Calculated properties

Formula; Space group; System; Method; Remark; Result; measured
Y6SiTe3S2 (010) surface; C2/m, no. 12; film thickness 12.2 Å; rev-vdW-DF2; -; DOS within ~0.2 eV of EF 0.554 states/eV per atom; -
Cu7Ge; Fm-3m; neutral Cu vacancy (next to 12 Cu), 32-atom cell, Ge-rich; r2SCAN; -; defect formation enthalpy ΔHf 0.9 eV; -
SrCu2SiS4; I-42m, no. 121; -; SG4; doubtful: it includes the strain energy of another functional's geometry; heat of formation -0.9 eV atom⁻¹; -
zinc-blende cadmium selenide (110) surface; -; film thickness 8.6 Å; r2SCAN; -; ionization potential (IP) 6.0 eV; CdSe (wurtzite, P63mc): ionisation energy = 6.62 eV ((110) face, photothreshold)
AgCu7; P4/mmm, no. 123; -; PBEsol; -; average volume per atom 12 Å^3/atom; -
LaPdGe2; Cmcm; (001) surface, 6.6 Å film; HISS; -; calculated energy gap 0.0 eV; -
YZr11; P6/mmm; neutral Zr vacancy (next to 12 Zr), 36-atom cell; r2SCAN+SOC; -; DOS within ~0.4 eV of EF 1.170 states/eV per atom; -
Po2S3O; Pn-3m, no. 224; -; r2SCAN; -; average volume per atom 22 Å^3/atom; -
A15 Fe; Pm-3n; (001) surface, 11.6 Å film; EAM (force field); -; surface energy per unit area 2.2 J m-2; Fe (δ, Im-3m): mean surface energy = 1.91 J/m² (at melting point, in argon, zero creep)
La3InGa; Fmmm, no. 69; -; OFR2; doubtful: it includes the strain energy of another functional's geometry; heat of formation -0.5 eV atom⁻¹; -
Zr3PtNi2Zn3; P31m, no. 157; -; r2SCAN+rVV10; -; DOS within ~0.4 eV of EF 0.655 states/eV per atom; -
NaAg2BiBr6; R3; Pt substituting for Na, 1 in 4; DD-r2SCANH; -; maximum site-projected spin moment 0.741 μB; -
Sc4BiTe2Se; I4/mmm; -; LDA; doubtful: it includes the strain energy of another functional's geometry; heat of formation -1.2 eV atom⁻¹; -
La3ScO6; R-3, no. 148; -; r2SCAN; -; "length of lattice vector a 10.01 Å; unit-cell parameter c 11.43 Å"; -
L10 CoPt; -; Ir replacing Pt, Ir doping level: 12.5%; PBEsol; -; "DOS within ~0.4 eV of EF 1.252 states/eV per atom; spin polarisation in the vicinity of the Fermi level -39.67 %; net spin magnetic moment per cell 17.9 μB; maximum site-projected spin moment 1.851 μB"; -
Ca2IrAgC; P4/mmm, no. 123; neutral interstitial Xe, 30-atom host supercell, chemical potentials taken from the elemental phases; PET-MAD-S 1.6 (machine-learned potential); -; defect formation enthalpy ΔHf 4.6 eV; -